Simulation summary

r²SCAN gives an O atom (bonded to 1 In and 2 Ga; 2.97 Å from the defect) at an O vacancy (charge +2; the missing O was bonded to 2 In and 1 Ga; nearest metals In at 1.9 Å, In at 2.5 Å, Ga at 2.7 Å, Ga at 3.4 Å and In at 3.8 Å) in amorphous InGaZnO4 of low density (4.75 g/cm³) (remark: not checked against measurements; a learned potential made the glass; without the cell's charged background, about 0.2 eV higher per unit of positive charge; with the core hole its sign may differ) an initial-state contribution to the O 1s binding energy shift from the average over O atoms in the defect-free film of -0.23 eV and an initial-state oxygen 1s core-electron binding energy minus that of the same atom without the defect of -0.42 eV.